DFT results

Ga8Rh3Y3 [Immm, no. 71] was studied in DFT (r2SCAN), where its perceptual lightness L* equals 77, its CIELAB a* equals 3, its b* (CIELAB color) equals 0.00 and its C*_ab equals 3.
Within DFT (r2SCAN), Sr3W2O9 [R-3c] is found to have an energy above the ground-state hull of 70 meV/atom, a cohesive energy E_c of 6.21 eV/atom, a ρ of 6.89 g/cc and a formation energy E_f calculated with spin–orbit coupling (SOC) of -2.858 eV/atom.
Pd4Sc3Si4 [Immm, no. 71] was studied in DFT (r2SCAN), where its ε_2 at 3 eV excluding the intraband (Drude) term equals 13 and its ε_2 at 5 eV excluding the intraband (Drude) term equals 8.2.
Within DFT (r2SCAN), Sr3Pd4Zn2 [C2/m] is found to have a Pd 4d orbital occupancy per atom of 9.6, an occupied Pd 4d band centre relative to E_F of -2.90 eV, a Zn 3d orbital occupancy per atom of 10 and an occupied Zn 3d band centre relative to E_F of -7.25 eV.
MnCe2LiS5 [Cmc21, no. 36] was studied in DFT (r2SCAN), where its atomic volume equals 20.2 Å3/atom.
Within DFT (r2SCAN), Rh6CaSiAs3 [P-6m2, no. 187] is found to have a reflection dip wavelength λ_dip of 570 nm and a reflectance at the dip of 50 %.
Within r²SCAN+U, FeLa2O5 [Pnma, no. 62] is found to have an O 2p orbital occupancy per atom of 4.8 and an occupied O 2p band centre relative to E_F of -1.92 eV.
AlCo2Fe2 [R-3m, no. 166] was studied in DFT (r2SCAN), where its Drude plasma frequency equals 6.37 eV, its Fermi-surface rms average of v_F equals 6.65 ×10⁵ m/s, its figure of merit ρ_0λ equals 9.63 ×10⁻¹⁶ Ω m², its lowest plasma frequency ω_p equals 6.02 eV, its maximum plasma energy ħω_p equals 6.53 eV and its resistivity × MFP along the best axis equals 8.91 ×10⁻¹⁶ Ω m².
Within DFT (r2SCAN), the 197Au Mössbauer spectrum of InZnAuPd [F-43m, no. 216] is found to have an Au quadrupole splitting of 0.00 mm/s.
NpH3F9 [Cc, no. 9] was studied in r²SCAN+rVV10, where its μ_Np equals 0.97 μB.
Within r²SCAN+rVV10, SrBrCl [P21/m, no. 11] is found to have an electron effective mass of 0.38 m_e.
W3Ta [Cm, no. 8] was studied in DFT (r2SCAN), where its density of states at the Fermi level with spin-orbit coupling equals 0.32 per eV per atom and its cohesive energy E_c including the spin-orbit interaction equals 7.66 eV/atom.
Within r²SCAN+rVV10 shifted to the HSE06 gap, Bi4GeSe7 [P-3m1] is found to have a computed absorption onset relative to the band gap of 0.42 eV, an E_onset (direct absorption, α = 10/μm) of 1.72 eV, a direct absorption coefficient at 589 nm of 32 per μm and a theoretical maximum power conversion efficiency of a 0.5 μm thick solar cell from direct absorption of 20.9 %.
Within r²SCAN+rVV10, C6H4N2Se [P21/c, no. 14] is found to have an energy separation between the two highest valence bands of 0.00 eV.
Ru4Zr5Mg [P4/mmm, no. 123] was studied in DFT (r2SCAN), where its ρλ along the worst axis equals 70.6 ×10⁻¹⁶ Ω m².
Within DFT (r2SCAN), GaIn4Mg4 [I4/mmm, no. 139] is found to have an optical reflectivity R at 450 nm of 89 %, an optical reflectivity R at 550 nm of 88 %, an optical reflectivity R at 633 nm of 88 % and an optical reflectivity R at 650 nm of 88 %.